Calculated properties

According to DFT (r2SCAN), hexagonal La2Mn12P7 (P-6) has a magnetic moment per atom of 0.00 μB/atom.
At the r²SCAN+rVV10 level, orthorhombic C12H18F4O6 (P21212) shows an enthalpy of formation of -0.63 eV per atom.
According to DFT (r2SCAN), tetragonal BaCd2F7 (I4/mmm) has a ρλ along the worst axis of 48.3 ×10⁻¹⁶ Ω m² and a spin polarization of the current of -100 %.
At the hybrid DFT (HSE06) level, monoclinic TlNi(SO4)2 (C2/m) shows a largest unsigned sphere-projected magnetic moment among nickel sites of 1.34 μB.
According to DFT (r2SCAN), Eu3WO6(BO3) (P63) has a Eu 5d orbital occupancy per atom of 1.1, an occupied Eu 5d band center relative to the valence band maximum of -3.21 eV, a Eu 4f orbital occupancy per atom of 6.2, an occupied Eu 4f band center relative to the valence band maximum of -0.95 eV, a W 5d orbital occupancy per atom of 3.0 and an occupied W 5d band center relative to the valence band maximum of -4.72 eV.
At the DFT (r2SCAN) level, La2PdPt (Amm2) shows a stiffness matrix element C44 of 15.9 GPa, a stiffness matrix element C55 of 31.7 GPa and a stiffness matrix element C66 of 24.9 GPa.
According to r²SCAN+U+rVV10, CdCl2-type nickelous iodide has an electron density-of-states effective mass of 6.8 m₀, an effective DOS Nc (T = 300 K) of 4.5e+20 per cm³, an energy separation to the next conduction band of the same spin of 0.16 eV, a mh of 1.5 m₀, a valence-band density-of-states effective mass of 5.7 m₀ and a valence band effective density of states Nv at 300 K of 3.4e+20 per cm³.
At the r²SCAN+U level, monoclinic KNiFe(PO4)2 (P21/c) shows a hole effective mass along a of 3.0 m₀, a b-axis hole effective mass of 15 m₀ and a hole effective mass mh* normal to the (001) plane of 39 m₀.
According to DFT (r2SCAN), orthorhombic Ca4In3Si (Pmm2) has an ε2^inter(0.5 eV) of 9.8, an ε2^inter(0.75 eV) of 7.9, an ε2^inter(1 eV) of 9.3, an ε2^inter(1.25 eV) of 10, an ε2^inter(1.5 eV) of 20 and an ε2^inter(2 eV) of 19.
At the r²SCAN+rVV10 level, tetragonal K2AgBr4 (P4/mmm) shows a magnetic moment per atom of 0.00 μB/atom.
At the r²SCAN+rVV10 level, triclinic ordered ReTe1.5S0.5 (P-1) shows a dNN(Re–S) of 2.34 Å and a dNN(Re–Te) of 2.59 Å.
At the DFT (r2SCAN) level, orthorhombic Hf2Zr3In3 (Immm) shows a bandgap calculated with spin–orbit coupling (SOC) of 0.00 eV.